First-principles data

| Crystal | Space group | Functional | Remark | net magnetic moment μ [μB/atom] |
|---|---|---|---|---|
| monoclinic OsSb2O7 | C2/c | r2SCAN+rVV10 | - | 0.00 |
| monoclinic Ge2MoS7 | P2_1/m | r2SCAN+rVV10 | the magnetic order is undecided | 0.00 |